r2SCAN+rVV10 run on hydroxylated α-Al2O3(1-102) (4.1 terminal OH/nm², 4.1 bridging OH/nm²), surface O atom (bonded to 2 H and Al; accepting an H bond from O, donating an H bond to S; 0.1 Å above the adsorbate-free surface's top heavy atom) beside reacted EtSH (split into C2H5S (on Al) and H (on O)), coverage 0.82 × 10¹⁴ cm⁻² (remark: other products may be lower) finished: shortest O–H bond length = 0.96 Å, longest O–H bond length = 1.07 Å, oxygen–aluminum bond length = 1.89 Å, H···A contact length of the accepted hydrogen bond (D = O) = 2.18 Å, H···S hydrogen-bond length (as donor) = 1.82 Å